First-principles data

HSE06 hybrid DFT predicts that Y4CGa2 (space group I4/mmm, No. 139) has a volume of 24 Å3/atom.
GGA-PBEsol gives Hg2PoTe (space group P4/mmm, No. 123) (+1% [110] uniaxial strain) a volume of 28 Å3/atom.